DFT results

Cs3PtRbTe(1 0 0) (space group Pmn21), slab: large | the study of adsorption in HSE06 (starting from r2SCAN+rVV10's structures) | adsorption energy of H by HSE06 -0.26 eV
C4Cl3Hf6Pt(0 0 1) (space group C2/m) | the study of adsorption in HSE06 (starting from r2SCAN's structures) | adsorption energy of H by HSE06 0.60 eV
Ga2MgP4Si(1 0 2) (space group I-42m), slab: large | the study of adsorption in HSE06 (starting from r2SCAN's structures) | adsorption energy of H by HSE06 -0.18 eV
In2P4SiZn(1 0 2) (space group I-42m), slab: large | the study of adsorption in HSE06 (starting from r2SCAN+rVV10's structures) | adsorption energy of H by HSE06 -0.17 eV
CSi(0 1 0) (space group Aem2), slab: large | the study of adsorption in HSE06 (starting from r2SCAN's structures) | adsorption energy of H by HSE06 -0.72 eV
CuGe2Ni5(1 0 1) (space group I4/mmm), slab: large | the study of adsorption in HSE06 (starting from r2SCAN's structures) (remark: on one of two sides that nearly tie) | adsorption energy of H by HSE06 -0.93 eV | adsorption energy of CH3 by HSE06 0.31 eV | adsorption energy of H less that of CH3 by HSE06 -1.24 eV
VGaAl2 (space group I4/mmm), (112) surface | the study of adsorption in HSE06 (starting from r2SCAN+rVV10's structures) | adsorption energy of H by HSE06 -0.51 eV
CrFeO5Sr2(0 1 0) (space group Pmc21) | the study of adsorption in HSE06 (starting from r2SCAN's structures) | adsorption energy of H by HSE06 -1.00 eV
Hf5Ge4 (space group Pnma), (010) surface | the study of adsorption in HSE06 (starting from r2SCAN's structures) | adsorption energy of H by HSE06 -1.20 eV | adsorption energy of N by HSE06 -2.01 eV | adsorption energy of H less that of N by HSE06 0.80 eV
Al2As4SnZn(1 0 2) (space group I-42m), slab: large | the study of adsorption in HSE06 (starting from r2SCAN's structures) | adsorption energy of H by HSE06 -0.14 eV
Hg5Se4S (space group R3m), (11-20) surface | the study of adsorption in HSE06 (starting from r2SCAN+rVV10's structures) (remark: at this coverage) | adsorption energy of H by HSE06 0.43 eV
AuTaW2(0 0 1) (space group P4/nmm) | the study of adsorption in HSE06 (starting from r2SCAN's structures) | adsorption energy of H by HSE06 -0.20 eV
CsRb2SSe3V(0 1 0) (space group Pnma) | the study of adsorption in HSE06 (starting from r2SCAN+rVV10's structures) | adsorption energy of H by HSE06 0.17 eV
NiCuBe2 (space group Fm-3m), (110) surface | the study of adsorption in HSE06 (starting from r2SCAN's structures) | adsorption energy of H by HSE06 -0.66 eV | adsorption energy of CH3 by HSE06 0.44 eV | adsorption energy of H less that of CH3 by HSE06 -1.11 eV
N8ReZr7(1 0 0) (space group Fm-3m) | the study of adsorption in HSE06 (starting from r2SCAN's structures) | adsorption energy of H by HSE06 -1.34 eV
AgCaInTl(0 0 1) (space group Pmma) | the study of adsorption in HSE06 (starting from r2SCAN's structures) | adsorption energy of H by HSE06 0.32 eV | adsorption energy of CO by HSE06 -0.42 eV | adsorption energy of H less that of CO by HSE06 0.74 eV